{"formula": "BaSrZrS2Te2", "sg": "Cmcm, orthorhombic", "xc": "DFT-PBEsol", "remark": "doubtful: the cell and its end members may not have kept one structure", "excess enthalpy over a mechanical mixture of I4/mmm Ba2ZrS2Te2 and I4/mmm Sr2ZrS2Te2 [meV per atom]": 3.141}
{"formula": "ordered Ba1.5Sr0.5ZrS2Te2", "sg": "Amm2, orthorhombic", "xc": "DFT-HSE06", "excess enthalpy over a mechanical mixture of I4/mmm Ba2ZrS2Te2 and I4/mmm Sr2ZrS2Te2 [meV per atom]": 2.574}